CaRhZnSi2 (I-4m2) was studied in r2SCAN, where its second-order elastic constant C11 equals 172 GPa, its second-order elastic constant C12 equals 64.6 GPa, its second-order elastic constant C13 equals 84.2 GPa, its second-order elastic constant C33 equals 188 GPa, its second-order elastic constant C44 equals 66.4 GPa and its second-order elastic constant C66 equals 41.2 GPa.